r2SCAN gives a sheet of gallium selenide (GaSe) a unit-cell edge length a of 3.770 angstrom, a mean NN distance of 2.453 angstrom and a z_max − z_min of the atomic positions of 4.760 angstrom.